DFT results

Crystal; Space group; System; Theory; Result; expt.
AuCaSb(10-13) slab; P63mc; -; DFT-r2SCAN; specific surface energy 0.73 J/m^2; -
MoTl2Cl6; I4/mmm; -; DFT-r2SCAN; magnetization M 0.00 μB per atom; -
Co4Hf3Si4; Immm; -; DFT-r2SCAN; "modulus of rigidity (G) 123 GPa; tensile modulus 304 GPa"; -
MgNa2GeTe4; I-42m; -; DFT-r2SCAN; "modulus of rigidity (G) 6 GPa; tensile modulus 17 GPa"; -
SnCu4P10; R3m; -; DFT-r2SCAN; "density 4.18 g/cm^3; energy above the convex hull of competing phases -24 meV atom⁻¹; cohesive energy 3.69 eV atom⁻¹"; -
SnLa3Si; Cmmm; -; DFT-r2SCAN; "density 5.99 g/cm^3; energy above the convex hull of competing phases 57 meV atom⁻¹; cohesive energy 4.70 eV atom⁻¹; DOS at the Fermi level 0.69 per eV per atom"; -
MgSn2O5; Cmcm; -; G0W0 from r2SCAN; calculated smallest vertical QP gap minus fundamental QP gap (G₀W₀ without e–h interaction) 0.16 eV; -
Ga5Y3O12; Ia-3d; -; G0W0 from r2SCAN, before the exciton; calculated G0W0 band gap without excitonic effects 6.04 eV; -
rock-salt TiC; Fm-3m; -; DFT-r2SCAN; ΔEf -0.98 eV atom⁻¹; formation enthalpy = -44.1 kcal/mol (298 K)
Ni2La3Ge2(001) slab; Immm; non-spin-polarized; DFT-r2SCAN; work function Φ 2.48 eV; -
Ca2LiSi2; P4/mbm; -; the RPA on formation and cohesion (on r2SCAN's orbitals); "energy of formation from the elements within the RPA -0.36 eV atom⁻¹; cohesive energy in the random-phase approximation 3.05 eV atom⁻¹"; -
SrCaMgP2; Cmc21; -; diffusion Monte Carlo on cohesion (with LDA's fixed nodes); atomisation energy per atom calculated with diffusion QMC 3.581 eV atom⁻¹; -